When corundum-type V₂O₃ is calculated with r²SCAN+U (remark: without LO-TO splitting), the highest zone-center phonon frequency is 649 cm⁻¹.

We ran r2SCAN meta-GGA on Zr5Al2C3 in R-3m and found that its bulk modulus is 142 GPa.

We ran G0W0@r²SCAN, with spin-orbit coupling where it matters, at 300 K on Nb₅InCa₁₀O₂₄ in P1 and found that its density-of-states mass of the electrons by G0W0 is 3.71 mₑ.

We ran r2SCAN meta-GGA on a (0001)-oriented K₂TeO₃ surface in P3̄ (remark: may be polar) and found that its surface energy is 0.56 J/m².

When Ti₄AlSe₈ in F4̄3m is calculated with r2SCAN meta-GGA, the volume is 22.2 Å³ per atom.

When Pd₄SrSb₂ in P4₂/mnm is calculated with r²SCAN+rVV10, the volume is 19.9 Å³ per atom.

We ran r²SCAN+U on BiCu3Co4O12 in Im-3 and found that its formation energy is -1.02 eV per atom.

When InZnAsTe in R3m (temperature: 600, carriers: holes, doping: 19) is calculated with r²SCAN's bands with HSE06+D3's correction to the gap (with spin-orbit coupling), the computed band gap with spin-orbit coupling is 0.96 eV.

When a (110)-oriented ZnCa₂N₂ surface in I4/mmm is calculated with r2SCAN meta-GGA, the surface energy is 0.69 J/m².

When a (031)-oriented Al₃Ni₃Er₅Ge₄ surface in Pmmn (spin-restricted) is calculated with r2SCAN meta-GGA, the surface energy is 1.39 J/m².

When DyO₄N in Aem2 is calculated with HSE06 hybrid DFT (remark: 4f levels left out), the computed band gap is 5.00 eV.

We ran Boltzmann equation in r²SCAN+rVV10 on Cd₃MgSe₄ in P4̄3m and found that its share of the lattice thermal conductivity that is tunnelling between modes at 300 K by the Boltzmann equation in r2SCAN is 3.39 %, its ratio of the best direction's lattice thermal conductivity to the worst's at 300 K by the Boltzmann equation in r2SCAN is 1.00, its lattice thermal conductivity in its worst direction at 300 K by the Boltzmann equation in r2SCAN is 4.73 W/(m K), its mean width of the phonons, as a share of their frequency, at 300 K by the Boltzmann equation in r2SCAN is 1.88 % and its mean lattice thermal conductivity in r2SCAN with dispersion forces at 300 K is 4.73 W/(m K).